DFT results

Pd7 Sc3(100) surface (space group C2/m, no. 12), film 7.0 angstroms in thickness by BEEF-vdW => computed electronic band gap 0.00 eV
Cu2 O1 Ti3 (space group P4132, no. 213) by r²SCAN+rVV10 => computed electronic band gap 0.00 eV
VCrFe2 (space group F-43m), (110) surface, 4.0 Å film by PBEsol+DMFT => computed electronic band gap 0.00 eV
Sn2Te3 (space group R-3m), sheet, 2 layers by DFT (PBEsol) => computed electronic band gap 0.00 eV
Ge4 Ni4 Ti1 Zr3 (space group P-43m, no. 215) by HSE06 hybrid DFT => computed electronic band gap 0.82 eV
CaMnRuP2 (space group F222) by SOGGA11 => computed electronic band gap 0.00 eV
Bi1 S2 Sc4 Te1 (space group Pmmm, no. 47) by HSE06 hybrid DFT => computed electronic band gap 0.00 eV
Cu4 La5 Zn1(110) surface (space group P4/mmm, no. 123), film 10.2 angstroms in thickness by HSE06 hybrid DFT => computed electronic band gap 0.00 eV
Mn1 S4 Ti1 (space group P2/m, no. 10), 2D slab, 1-layer by HSE06 hybrid DFT => computed electronic band gap 0.27 eV
Sc3 Si2 Zn4(10-10) surface (space group P-62m, no. 189), film 5.6 angstroms in thickness by DFT-LDA => computed electronic band gap 0.00 eV
Bi1 In6 Sb2 Se3 (space group C2/m, no. 12) by HSE06 hybrid DFT => computed electronic band gap 0.00 eV
BaO3 (space group Aea2), (010) surface, 10.7 Å film by optB88-vdW => computed electronic band gap 2.20 eV